Simulation summary

Crystal; Symmetry; Case; Theory; Remark; Result; measured
Zr₃N; P6₃22; -; GGA-PBEsol; -; mean density of states in a window of roughly ±0.2 eV centred on EF 0.693 states/eV per atom; -
CuInO₂; P4mm; at 12 GPa; GGA-PBEsol; -; "mean density of states in a window of roughly ±0.2 eV centred on EF 0.234 states/eV per atom; mean magnitude of the group velocity on the Fermi surface 6.663 10⁵ m/s"; -
YScSi₂O₇; C2; +1.2% biaxial strain in the (001) plane; HSE03; -; calculated minimum direct band gap 6.365 eV; -
W₃MoS₈; P6̄m2; +1.5% biaxial strain in the (0001) plane; CHGNet 0.3.0+D3(BJ) (machine-learned potential); -; mean atomic volume 18.0 Å³ per atom; -
TiWNi₄; C2/m; -2% biaxial strain in the (010) plane; GGA-PBE; -; "a 8.390 Å; cell length b 2.829 Å; c-axis lattice parameter 6.782 Å; density ρ 10.52 g/cm³; average nearest-neighbor distance 2.541 Å; shortest W nearest-neighbour distance 2.540 Å"; -
CdZnS₂; P4̄m2; -1% biaxial strain in the (110) plane; GGA-PBE; -; mean atomic volume 22.8 Å³ per atom; -
Sn₂TiTaO₆; Pmm2; -; optB88-vdW; -; mean atomic volume 13.1 Å³ per atom; -
PtNiRuSi₆; Imm2; -; GGA-PBEsol; -; mean atomic volume 14.5 Å³ per atom; -
InAlN2; P3m1; -; GGA-PBEsol; -; mean atomic volume 12.9 Å³ per atom; -
gamma′-AlNi₃; -; -; r²SCAN+rVV10; doubtful: it includes the strain energy of another functional's geometry; formation energy per atom -0.43 eV/atom; formation enthalpy = -36.6 kcal/mol (L1_2)
Ga₅AlN₆; Cm; +2.4% biaxial strain in the (010) plane, other dimensions held; GGA-PBEsol; -; "reciprocal of the direction-averaged inverse hole effective mass 0.372 m₀; elastic strain energy 17.67 meV atom⁻¹; average in-plane normal stress (+ tensile, − compressive) 10.17 GPa"; -
W₂Mo₂SeTe₇; P3m1; -3% biaxial strain in the (0001) plane; rev-vdW-DF2; -; electron effective mass 0.46 m₀; -